{"compound": "Zn4SSeTe2", "space_group": "P3m1", "method": "DFT (PBEsol)", "lowest optical phonon at the zone centre (negative if imaginary) [cm⁻¹]": 34.44}
{"compound": "ZnSiPSb", "space_group": "Cc", "method": "DFT (PBEsol)", "lowest optical phonon at the zone centre (negative if imaginary) [cm⁻¹]": 68.19}
{"compound": "Ga2BaB2O7", "space_group": "R32", "method": "DFT (PBEsol)", "lowest optical phonon at the zone centre (negative if imaginary) [cm⁻¹]": -72.09, "mean electronic relative permittivity": 2.731, "long-wavelength refractive index (mean over directions)": 1.653, "birefringence (extraordinary less ordinary index)": -0.043}
{"compound": "AuCoP", "space_group": "P4/nmm", "method": "SevenNet-0 (machine-learned potential)", "lowest optical phonon at the zone centre (negative if imaginary) [cm⁻¹]": -58.47}
{"compound": "1T-HfS2", "system": "+1.2% axial strain in the [1-100] direction", "method": "rev-vdW-DF2", "lowest optical phonon at the zone centre (negative if imaginary) [cm⁻¹]": 145.2, "mean lattice thermal conductivity at 300 K [W/(m K)]": 11.79, "lattice thermal conductivity across the c axis at 300 K [W/(m K)]": 16.05, "lattice thermal conductivity along the c axis at 300 K [W/(m K)]": 3.272, "mean lattice thermal conductivity at 300 K with a single isotope of each element [W/(m K)]": 11.87}
{"compound": "BiIn4Sb3", "space_group": "P-43m", "system": "+1.6% axial strain in the [001] direction", "method": "r2SCAN meta-GGA", "lowest optical phonon at the zone centre (negative if imaginary) [cm⁻¹]": 33.85}
{"compound": "PbNb3", "space_group": "Cmcm", "method": "DFT (PBEsol)", "lowest optical phonon at the zone centre (negative if imaginary) [cm⁻¹]": -133.6}
{"compound": "Sr3InO", "space_group": "Pm-3m", "system": "on the lattice of Ba3InO", "method": "HSE06 hybrid DFT", "lowest optical phonon at the zone centre (negative if imaginary) [cm⁻¹]": -75.30}